At the r2SCAN+U level, indium molybdenum oxide (InMoO<sub>4</sub>) (P-3m1) shows an electron density of states mass of 10 m_e, an effective density of conduction states at 300 K of 7.9e+20 per cm³, a distance to the next conduction band of 0.12 eV, a hole mass of 3.5 m_e, a hole density of states mass of 4.4 m_e and an effective density of valence states at 300 K of 2.3e+20 per cm³.
According to r2SCAN+rVV10, C<sub>16</sub>H<sub>17</sub>ClO<sub>4</sub> (P-1) has a calculated band gap of 3.66 eV.
At the r2SCAN meta-GGA level, La<sub>2</sub>Au<sub>3</sub>ZnGa<sub>4</sub> intermetallic (P-4m2) shows a resistivity times mean free path along worst axis of 21.3 ×10⁻¹⁶ Ω m².
At the r2SCAN meta-GGA level, cesium cobalt sulfide (CsCo<sub>2</sub>S<sub>2</sub>) (I4/mmm) shows a field gradient Vzz (Cs) of -10.2 ×10²¹ V/m², a field gradient's asymmetry (Cs) of 0.00, a quadrupole coupling size (Cs) of 0.842 MHz, a highest NQR line (Cs) of 0.180 MHz, a field gradient Vzz (Co) of 0.90 ×10²¹ V/m² and a field gradient's asymmetry (Co) of 0.00.